Computed values

Formula; Space group; Method; Remark; Highest-frequency Γ mode without LO–TO splitting [cm-1]
VFeCoSi; P4_222; PET-OMat-S (machine-learned potential); without LO-TO splitting; 390
Pd6Ga; R-3; MACE-MPA-0 (machine-learned potential); without LO-TO splitting; 202
TaMoCo8Al2; P3m1; r2SCAN; "doubtful; without LO-TO splitting"; 383
GaCuSO; R3m; MACE-MPA-0 (machine-learned potential); without LO-TO splitting; 575
V2CrB6; P6/mmm; MACE-MPA-0 (machine-learned potential); without LO-TO splitting; 1013
Zr6C2O; P4_2/mnm; CHGNet 0.3.0 (machine-learned potential); without LO-TO splitting; 453
ordered Fe2In0.5Ga0.5N; P-6m2; MACE-MPA-0 (machine-learned potential); without LO-TO splitting; 383
CuTi2Te4; C2/m; PET-OMat-S (machine-learned potential); without LO-TO splitting; 250